Simulation summary

single O vacancy near where Al₂O₃ meets the As-terminated (001) face of In₀.₅Ga₀.₅As, a-Al₂O₃, 5.2 Å from interface 1 = upper As-terminated In₀.₅Ga₀.₅As(001) surface in contact with Al₂O₃, 3×Al coordination | HSE06 (remark: one site in one model; not converged with the cell's size; a lower structure may be missing; this method missed its lab check) | U_eff (q = +1): -0.22 eV
interstitial H near the interface of SiO2 on relaxed Si0.5Ge0.5(001), 1.0 Å past interface 2 into the amorphous SiO₂, for q = +1 bound to 1 Ge + 1 Si, for q = -1 bound to 1 Si | HSE06 (remark: one site in one model; a metastable level; this method missed its lab check) | (+1/0) charge transition level above the VBM of Si₀.₅Ge₀.₅: 0.58 eV | trap depth below the Si₀.₅Ge₀.₅ conduction band edge, +1/0 transition: 0.34 eV | +1/0 CTL referenced to the VBM of amorphous SiO₂: 4.85 eV | separation between the amorphous SiO₂ conduction-band edge and the +1/0 trap level, EC − Et: 2.62 eV | (0/-1) charge transition level above the VBM of Si₀.₅Ge₀.₅: 0.57 eV | trap depth below the Si₀.₅Ge₀.₅ conduction band edge, 0/-1 transition: 0.36 eV